First-principles data

crystal	symmetry	system	functional	remark	result
Hf1 S6 Zr2	-	two-dimensional (2D) nanosheet	DFT-PBE	-	electron affinity 5.23 eV
Bi1 Sb1 Te3	-	Sb_Bi^{×} in a sheet, 35-atom supercell	PBEsol+D3(BJ)	-	ionization energy 5.25 eV
C2 Hf2 N1 Nb2 P1	I4/mmm	N_P^{×}, 32-atom supercell	TPSS	-	density of states within about 0.4 eV of the Fermi level 0.406 states/eV per atom
TaWO4	Cmmm	(010) surface, 7.1 Å film	DFT-PBE	-	surface energy 1.13 J/m2
Ge1 Ni1 Pt1 Si1	Pmc2_1	(010) face, 18.0 Å thin film	DFT-PBE	-	surface energy 1.62 J/m2
K3 O9 Sb2 Ta1	P-3m1	V_O^{×} (next to 1 Sb and 1 Ta), 30-atom supercell	DFT (LDA)	-	mean outward shift of the defect site's first shell of neighbours 0.022 Å; largest shift of a host atom 0.329 Å
ordered PtGe0.5Si0.5	Pmn2_1	-	DFT (LDA)	-	formation energy -0.61 eV/atom
L12 Fe3Ga	Pm-3m	Zn substituting for Ga, 25% Zn	DFT-PBEsol	-	lattice constant a 3.594 Å; mean distance from the doped site to its 12 nearest neighbours 2.538 Å; change in volume per atom -0.397 %
rock-salt columbium carbide	-	(001) face, 13.3 Å thin film	DFT-PBE	-	density of states within about 0.2 eV of the Fermi level 0.343 states/eV per atom
ordered In0.2Al0.8P0.6As0.4	R3m	(11-20) face, 4.0 Å thin film	DFT-PBE	-	ionization energy 5.76 eV
ordered Cd0.8Hg0.2Te	I-4	(100) face, 15.4 Å thin film	PBE0@PBE	-	ionization energy 5.94 eV
Cu1 Mn2 Sn1	Ama2	(100) face, 8.6 Å thin film	rev-vdW-DF2	-	density of states within about 0.2 eV of the Fermi level 0.815 states/eV per atom; spin polarisation near the Fermi level -16.08 %; largest spin moment on one atom 3.219 μB
Ir1 O4 Pt1	Cmmm	-	PBE+rVV10L	doubtful: it includes the strain energy of another functional's geometry	formation energy -0.68 eV/atom
ordered MgS0.5Se0.5	R3m	(11-20) face, 4.1 Å thin film	PBEsol+D3(BJ)	doubtful: it includes the strain energy of another functional's geometry	surface energy 0.68 J/m2
Cd1 Hg1 S3 Zn1	P3m1	Sb_S (next to 1 Cd and 3 Zn), dopant: Sb, 8.33%	DFT-PBE	-	lattice constant a 4.120 Å; lattice constant c 10.22 Å; mean distance from the doped site to its 4 nearest neighbours 2.678 Å; change in volume per atom 2.878 %
rock-salt BaS	Fm-3m	neutral Li interstitial, 32-atom cell	PBE0	doubtful	net spin moment of the cell 1 μB